crystal, symmetry, system, theory, remark, result
hexagonal Rb2Mo3O9(SeO3), "P63, No. 173", "(10-10) slab, terminated by O (out of MoO4) over half a plane of Se, O, MoO3 (out of MoO4) and MoO2, from the bulk band edges", hybrid DFT (HSE06), -, CBM depth below vacuum 4.18 eV
Mg0.367Zn0.633SiAs2, "I-42d, No. 122", random substitutional alloy, DFT (r2SCAN), -, formation energy per atom -0.32 eV atom⁻¹
rhombohedral KZn2(BO3)Cl2, "R32, No. 155", self-trapped hole (STH), DFT (r2SCAN), -, energy gain of the trapped state over the delocalized state 0.42 eV; trap level above the valence band edge 1.00 eV; lattice deformation energy 0.58 eV
orthorhombic C10H8CdCl2N2, "Pban, No. 50", "(010) slab, terminated by 2 H over 2 H and Cl", r2SCAN+rVV10, -, "shift of the outer H atoms toward the vacuum, relative to the slab midplane -0.01 Å"
monoclinic Sc2Se3, "C2/c, No. 15", "(131) slab, terminated by Sc2Se3 over Sc2Se3, from the bulk band edges", hybrid DFT (HSE06), -, CBM depth below vacuum 4.21 eV
orthorhombic TbNiAl2, "Cmcm, No. 63", "(010) slab, terminated by Tb over 2 Al", DFT (r2SCAN), -, average surface stress (f_xx + f_yy)/2 (positive in tension) 0.4 N/m
tetragonal MgP2, "P43212, No. 96", "(101) slab, terminated by MgP over P, from the bulk band edges", hybrid DFT (HSE06), -, CBM depth below vacuum 3.42 eV
chalcopyrite InGaP2, I-42d, "(101) surface, ending in half a plane of P over In, from the bulk band edges", DFT (r2SCAN), -, ionization potential (IP) 5.08 eV
A-La2O3, -, complex of a H interstitial and O-site N, hybrid DFT (HSE06), the host may rearrange around N_O–H_i(+6); N_O–H_i(+6) may not be converged; N_O–H_i(+5) may not be converged, (6+/5+) defect level above the top of the valence band 0.92 eV; (6+/5+) defect level below the bottom of the conduction band 4.39 eV
fluorite HfO2, -, "(211) slab, terminated by O (out of HfO2) over HfO (out of HfO2) and HfO2", DFT (r2SCAN), -, position of filled surface states above the valence band edge 0.48 eV; average surface stress (f_xx + f_yy)/2 (positive in tension) 4.7 N/m
orthorhombic ZnMoTeO6, "P21212, No. 18", "Zn-site Fe, optimal growth conditions for forming the defect", r2SCAN+rVV10 with HSE06 band edges, -, energy of formation for net charge +4 with the electron chemical potential at the VBM -2.20 eV; energy of formation for net charge +3 with the electron chemical potential at the VBM -2.51 eV; energy of formation for net charge +2 with the electron chemical potential at the VBM -2.46 eV; energy of formation for net charge +1 with the electron chemical potential at the VBM -2.17 eV; energy of formation for net charge 0 with the electron chemical potential at the VBM 0.43 eV
Pb0.629Cd0.371Te, "Fm-3m, No. 225", random substitutional alloy, r2SCAN+rVV10, "The semilocal gap was 0.11 eV narrower at other k-points than at the end members' valleys, so the gap is too wide by about that", ΔH_mix 8.5 meV atom⁻¹; interaction parameter of mixing Ω_mix 0.072 eV per shared site; theoretical density 7.86 g/cm³; volume in excess of the Vegard's law prediction 0.0 %
tetragonal TiO2, "I41/amd, No. 141", "Cr_i diffusion, anatase, 3+ charge state, unpaired electrons: 3", hybrid DFT (HSE06), -, E_m (3D) 1.18 eV
bcc Cr, -, isolated Y impurity, DFT (r2SCAN), it replaces Cr, heat of solution ΔH_sol from the pure element 3.06 eV; dissolution enthalpy under solute-saturated conditions 3.06 eV; solute-induced volume change 23.4 Å³ per solute atom; solute magnetic moment 0.1 Bohr magnetons
RbBe2(BO3)F2, R-3c, "neutral O vacancy, O-rich", DFT (r2SCAN), -, formation energy before geometry optimization 7.54 eV; ΔM_net 0.0 Bohr magnetons
rhombohedral LiSbF6, "R-3, No. 148", F interstitial, r2SCAN with HSE06 band edges, -, unpaired-spin count for q = +1 0.00; unpaired-spin count for q = 0 1; unpaired-spin count for q = -1 0.00